{"formula": "Hf₄CN₃", "sg": "Cmmm, #65", "case": "[010] axis strained uniaxially by -0.75%", "xc": "DFT (PBE)", "N(E) within ~0.2 eV of E_F [states/eV per atom]": 0.234}
{"formula": "Hf2TiGeSi4", "sg": "Pm", "case": "+2.4% uniaxial strain along [010]", "xc": "r2SCAN meta-GGA", "N(E) within ~0.2 eV of E_F [states/eV per atom]": 0.434}
{"formula": "AgNiPBr", "sg": "R3m, #160", "xc": "WC", "N(E) within ~0.2 eV of E_F [states/eV per atom]": 0.623, "average band velocity magnitude at E_F [10⁵ m/s]": 2.761}
{"formula": "TiNi₃GeSi₃", "sg": "Pm, #6", "case": "+4.5% equibiaxial strain in (001), other strain components zero", "xc": "DFT (PBE)", "N(E) within ~0.2 eV of E_F [states/eV per atom]": 0.675, "E_strained − E_unstrained [meV per atom]": 44.94, "mean biaxial stress (tension positive) [GPa]": 10.54}
{"formula": "Ti2Ta2NbCo5", "sg": "P4/mmm", "case": "-1.5% biaxial strain in the (110) plane", "xc": "WC", "N(E) within ~0.2 eV of E_F [states/eV per atom]": 1.149}
{"formula": "Ba₂RuNbO₆", "sg": "P4/mmm, #123", "case": "+3% equibiaxial strain in (001), other strain components zero", "xc": "DFT (PBE)", "N(E) within ~0.2 eV of E_F [states/eV per atom]": 0.280, "degree of spin polarisation around E_F [%]": -44.68, "maximum site-projected spin moment [Bohr magnetons]": 1.075, "E_strained − E_unstrained [meV per atom]": 26.35, "mean biaxial stress (tension positive) [GPa]": 9.810}
{"formula": "MoP", "sg": "P-6m2", "xc": "DFT (PBE)", "N(E) within ~0.2 eV of E_F [states/eV per atom]": 0.405, "average band velocity magnitude at E_F [10⁵ m/s]": 6.040, "polycrystalline shear modulus in the Voigt-Reuss-Hill approximation [GPa]": 135.8, "Young's modulus E in the Hill approximation [GPa]": 337.7, "elastic constant C11 [GPa]": 341.8, "elastic constant C12 [GPa]": 119.4}
{"formula": "PbZnSeTe", "sg": "R3m, #160", "case": "under 2 GPa pressure", "xc": "DFT (PBEsol)", "N(E) within ~0.2 eV of E_F [states/eV per atom]": 0.132}